Computed values

Task: estimate the rev-vdW-DF2//r2SCAN+rVV10 result for SiMe3(OH) adsorbed on bare monoclinic HfO2(-111) (coverage 0.76 per nm², reacted: split into SiC3H9O (on Hf) and H (on O), 1 O-H bond opened) (remark: not checked against measurements; other products may be lower).
Answer: E_ads for reactive adsorption from the gas phase (negative if exothermic) -1.92 eV

Q: What does r2SCAN ΔSCF on r2SCAN+rVV10 geometries give for an N atom (bonded to 2 C and Si, and to Ga of the surface) of intact adsorbed SiH2(NEt2)2 on am-InGaZnO4 with a surface OH concentration of 6.9 per nm² (areal coverage of 0.43 per square nanometer) (remark: its lab check passed, but had no case like this; one small patch, and a learned potential made the glass; the surface is metastable, as it has a lower form; at best metastable, as a reacted form is lower; a bond of the surface opens)?
A: The BE(N 1s) relative to E_vac of the surface prior to adsorption (single-line experimental calibration) is 403.55 eV.

Q: What does PBEsol ΔSCF on r2SCAN+rVV10 geometries give for a Cl atom (in ClSn; bonded to Sn) of reacted SnCl4 (split into ClSn (on Ir) and 3 × Cl (on Ir)) on Ir(111), with a quarter layer of O in fcc hollows (2×2) (coverage 0.98 per nm²) (remark: not checked against measurements; other products may be lower)?
A: The ΔBE(Cl 2p3/2) vs. Cl bonded to Sn in SnCl4(g) (adsorbate-free surface work function Φ added) is -2.75 eV.

Task: estimate the optB88-vdW//rev-vdW-DF2 result for the dissociation of adsorbed SiH2Cl2 into adsorbed SiH2Cl and Cl on CO-precovered Co/Si-terminated CoSi(100) (3.4 CO/nm²) (surface cell area 1.17 nm²) (remark: the same calculation in rev-vdW-DF2 missed its lab check on clean surfaces' barriers; the barrier may be too high, as the path starts above the reactants' lowest state; the clean surface's value is doubtful).
Answer: ΔETS relative to the clean surface (gas-phase reference for both) 0.17 eV

Task: estimate the r2SCAN on HSE06 geometries result for an Ir-on-Zr substitution in baddeleyite (ZrO2) (charge -2, spin 1/2, about C1 symmetry, nucleus: Zr with 7 O at 2.06 to 2.29 Å and 1 Ir at 2.83 Å, 2.83 Å from the atom with the most spin) (remark: hardly checked against measurements for such a metal; this charge is never the stable one; the isotropic part is numerically unsure by about 3 MHz; the isotropic part lacks core polarization; in a test radical the isotropic part was over 25% off the all-electron value).
Answer: isotropic ⁹¹Zr HFCC 2.44 MHz

Q: What does LAK on r2SCAN geometries give for an O atom (bonded to 4 In at 2.13 to 2.20 Å) in amorphous In2O3 (a-In2O3) (defect-free, melt-quenched sample 7) (remark: such values missed their lab check; a learned potential made the glass)?
A: The ¹⁷O NMR quadrupolar coupling parameter C_Q is -1.10 MHz.

Q: What does ωB97M-V/C-PCM//B3LYP-D4 give for the reaction SiH(CH3)2(OSiH3) + HF → SiHF(CH3)2 + SiH3(OH) in aqueous solution (undissociated solutes at 1 mol L⁻¹ in pure water, no explicit solvent molecules) (remark: checked against only a few measurements)?
A: The reaction free energy at 25 °C is -30.4 kJ/mol.

Task: estimate the harmonic transition-state theory on rev-vdW-DF2 result for the reaction MoCp2Cl2* → MoCp2Cl* + Cl* on Mo(110) precovered with 6.8 Cl per nm² (surface cell area 1.75 nm²) (remark: this method missed its lab check on clean surfaces' barriers; an adsorbed state may be short-lived; no saddle, as the path falls straight to the products; may be too fast, as any rise to the separated fragments isn't counted).
Answer: log10 k_fwd (s⁻¹) at 200 °C 9.9, log10 k_fwd (s⁻¹) at 300 °C 10.4 and log10 k_fwd (s⁻¹) at 400 °C 10.7

Q: What does r2SCAN-D4//ωB97X-D3(BJ) give for the protonolysis reaction NbH2Cl3(g) + H2(g) → NbH3Cl2(g) + HCl(g) (remark: the same calculation in ωB97M-V missed its lab check on transition metals' reaction enthalpies)?
A: The ΔrH(298 K) is 131.4 kJ/mol.

Task: estimate the rev-vdW-DF2 result for the bond-breaking step CH3CH2OH* → CH3CH2O* + hydrogen adatom on ruthenium (0001) with a preadsorbed CH2CHCHCH2 density of 2.0 nm⁻² (surface cell area 1.02 nm²) (remark: this method missed its lab check on clean surfaces' barriers).
Answer: activation energy from the adsorbed reactant 0.53 eV and ETS − E(separately adsorbed products) 1.24 eV

Task: estimate the r2SCAN ΔSCF on r2SCAN+rVV10 geometries result for a C atom (in C12H21O2Ti; bonded to 3 H and C; one of 5 alike) of the adsorbed product of the step O-H* + Ti(C5Me5)(OMe)3 → O-Ti(C5Me5)(OMe)2* + MeOH on surface-hydroxylated anatase TiO2(001) (4.7 OH_t/nm²) (areal coverage of 0.78 per square nanometer) (remark: its lab check passed, but had no case like this; the real surface's full reconstruction is left out; the product may have lower forms).
Answer: BE(C 1s) relative to E_vac of the surface prior to adsorption (single-line experimental calibration) 290.50 eV

Q: What does optB86b-vdW give for a bilayer of GaSe-type GaInSe2 (Se-In-Ga-Se from the bottom) on SnSe2 in AbC CbbC stacking (stacking sequence read from the bottom up, capital letters denote anions, lattice-matched by strain) (remark: not checked against measurements)?
A: The ΔV (top vacuum − bottom vacuum) is 254.9 mV.